{"formula": "triclinic SnSi2S5O", "sg": "P1, no. 1", "xc": "DFT (PBEsol)", "ΔH_mix relative to SnSi2O6 (C2) and SnSi2S6 (C2) [meV/atom]": -13.00}